Simulation summary

At the GGA-PBEsol level, Co5Ni3Fe2 (Amm2, orthorhombic) shows a theoretical density of 9.190 g/cc, a mean nearest-neighbor separation of 2.450 Å, a length of lattice vector a of 3.997 Å, a cell length b of 2.460 Å, a cell parameter along the c axis of 21.40 Å and an average distance from the Fe site to its 12 nearest neighbors of 2.462 Å.